Computed values

attack of HF2⁻ in water that cleaves the In–N bond of [In(OH)3–NH2]⁻ (an anionic cluster modeling InN in an alkaline environment), with 3 more explicit water molecules and 1 mol dm⁻³ etchant, entering group attaches to the metal first, not the most favourable route found
functional: LC-ωPBE-D3(BJ)/SMD//B3LYP-D4
remark: this method missed its lab check; continuum solvation is poor at so high a charge; the metal has fewer neighbors than in many solids, so may react far more easily than its film; the metal may hold too few waters; ωB97M-V's barriers on metals are below measured ones
activation free energy at 25 °C (largest rise from the reactants or any earlier minimum): 39.6 kJ/mol

BN (F-43m), substitutional carbon on the nitrogen site adjacent to substitutional magnesium on the boron site, spin-1/2 center with charge +1 and roughly C1 symmetry
functional: DD-PBE0 on HSE06 geometries
remark: probably depends on the cell's size
total spin population on the B atoms: -0.01 electrons
total spin population on the C atoms: 0.02 electrons
total spin population on the Mg atoms: 0.02 electrons
total spin population on the N atoms: 0.97 electrons